Calculated properties

QSGW run on HB3O5 [P2_1] finished: lowest direct quasiparticle bandgap at the QSGW level = 12.48 eV
QSGW run on lanthanum aluminum hydride LaAlH6 [R-3m] finished: lowest direct quasiparticle bandgap at the QSGW level = 5.02 eV